Simulation summary

At the HSE06 + SOC level, electrons in ZnInGaSe2S2 (P1) shows a S (600 K, doping 1e+18 cm⁻³) of -381 μV K⁻¹, a S (600 K, doping 1e+19 cm⁻³) of -194 μV K⁻¹ and a S (600 K, doping 1e+20 cm⁻³) of -63 μV K⁻¹.